Calculations on a 6-atom Sn cluster on monolayer MoTe2 (lowest form found, unreacted with the surface) with r2SCAN+rVV10 (remark: this method missed its lab check) yield a binding energy per atom against isolated adatoms (positive if bound) of 1.60 eV, an energy to detach one atom as an isolated adatom of 2.29 eV, a binding energy per atom against free atoms (positive if bound) of 2.80 eV, an energy to split into adsorbed clusters of 4 and 2 atoms of 2.68 eV and an energy to split into adsorbed clusters of 3 and 3 atoms of 2.65 eV.